compound & space group & system & functional & remark & result & experiment \\
\hline
ordered MoS$_{1.5}$Se$_{0.5}$ & P2$_{1}$/m & two-dimensional (2D) nanosheet, 1 layer & LDA & doubtful & ionization potential (IP) 5.79 eV & - \\
magnesium telluride (MgTe) & P6$_{4}$22 & (10-10)-oriented surface, 10.3 Å film & PBE & - & ionization potential (IP) 5.60 eV & - \\
alpha-PbO2-type SnO$_{2}$ & Pbcn & (001)-oriented surface, 5.3 Å film & LDA & - & surface energy 1.67 J m-2 & - \\
ordered Ta$_{0.5}$Nb$_{0.5}$As$_{0.5}$P$_{0.5}$ & Imm2 & (100)-oriented surface, 8.4 Å film & PBE & - & surface energy 2.41 J m-2 & - \\
Ti-Ta-Co compound TiTaCo$_{6}$ & P4/mmm & neutral Co vacancy (next to 8 Co and 4 Ti), 32-atom cell, from the pure elements & LDA & - & formation energy E$_{f}$ 2.48 eV & - \\
YNiO3 & Pnma & - & HSE06 & - & net magnetization 0.20 μB/atom & - \\
Zr-Cu-In-Bi compound ZrCuInBi & P4/nmm & - & PET-OMat-S (machine-learned potential) & - & volume 21.3 Å^3/atom & - \\
ordered In$_{0.6}$Al$_{0.4}$As & Cm & P-for-As substitution (site 2 of 5), 1 in 15 & PET-OMat-S+D3(BJ) (machine-learned potential) & - & ΔE$_{sub}$ -0.13 eV & - \\
La-Al compound LaAl$_{3}$ & - & (0001) slab, about 9 Å thick & PBEsol & - & vacuum work function 3.28 eV & - \\
gallium aluminum arsenide (Ga$_{2}$AlAs$_{3}$) & Imm2 & (010)-oriented surface, 6.0 Å film & r²SCAN & - & electron affinity 4.94 eV & - \\
Mo$_{2}$SBr$_{2}$ & Cmcm & neutral Br on the S site (6-fold site), 30-atom cell & r2SCAN+rVV10 & - & mean outward relaxation of the nearest neighbours around the defect 0.095 Å; maximum atomic displacement in the host lattice 0.148 Å & - \\
barium platinum silicide (BaPtSi$_{3}$) & I4mm & (100)-oriented surface, 8.8 Å film & r²SCAN & - & density of states within about 0.2 eV of the Fermi energy 0.396 states/eV per atom & - \\
HfIn & Pnma & (010) surface, 6.1 Å film & PBEsol & - & surface energy 1.48 J m-2 & - \\
magnesium tin oxide (MgSn$_{5}$O$_{6}$) & Cm & two-dimensional (2D) nanosheet, 2 layers & HSE03 & - & computed band gap E$_{g}$ 2.04 eV & - \\
Li-Cu-Pb compound LiCuPb & P6$_{3}$/mmc & (11-20)-oriented surface, 9.3 Å film & PBE & - & density of states within about 0.2 eV of the Fermi energy 0.474 states/eV per atom & - \\
tantalum vanadium nitride (TaVN) & P4/nmm & (100)-oriented surface, 4.6 Å film & PBE & - & vacuum work function 3.91 eV & - \\
Sr-Pd-Pt compound SrPdPt$_{4}$ & P-6m2 & - & MACE-MPA-0 (machine-learned potential) & - & B$_{0}$ 148 GPa & - \\
Os-Pt compound OsPt$_{4}$ & R-3m & neutral Os vacancy, 35-atom cell, Pt-rich & PBE+rVV10L & doubtful: it includes the strain energy of another functional's geometry & formation energy E$_{f}$ 1.29 eV & - \\
Bi$_{3}$SbTa$_{4}$Se$_{16}$ & - & two-dimensional (2D) nanosheet & WC & doubtful: it includes the strain energy of another functional's geometry & enthalpy of mixing from the two-dimensional end members SbTaSe$_{4}$ and BiTaSe$_{4}$ of the same structure type 0.340 meV atom⁻¹ & - \\
vanadium tantalum carbide (VTaC$_{2}$) & P4/mmm & (110)-oriented surface, 4.4 Å film & PBE & - & surface energy 1.52 J m-2 & - \\
Ti2Ni2GeSi & Pmn21 & - & MACE-MPA-0 (machine-learned potential) & - & formation energy per atom -0.76 eV per atom & - \\
magnesium tantalum oxide (MgTa$_{2}$O$_{6}$) & P4$_{2}$/mnm & - & PBE & - & unit cell dimension a 4.774 Å; c-axis lattice parameter 9.254 Å; D$_{calc}$ 7.594 g/cm3; average nearest-neighbor distance ⟨d$_{NN}$⟩ 2.005 Å; closest atom–atom distance 1.988 Å & a = 4.713, c = 9.187 Å (trirutile) \\
strontium titanium oxide (SrTiO$_{3}$) & Pm & In-for-Ti substitution, 1 in 6 & PBEsol & - & unit cell dimension a 3.923 Å; cell parameter along the b axis 3.941 Å; c-axis lattice parameter 3.953 Å; mean dopant-site bond length (CN = 6) 2.099 Å; change in average atomic volume 3.544 % & - \\
ordered Sn$_{0.5}$Si$_{0.5}$O$_{2}$ & Pmn2$_{1}$ & (100)-oriented surface, 5.9 Å film & r²SCAN & - & computed band gap E$_{g}$ 1.97 eV & - \\